r²SCAN predicts that Cu2IrMg3Y3 (P-62m) has an optical reflectivity R at 450 nm of 43 %, an optical reflectivity R at 550 nm of 59 %, an optical reflectivity R at 633 nm of 63 % and an optical reflectivity R at 650 nm of 63 %.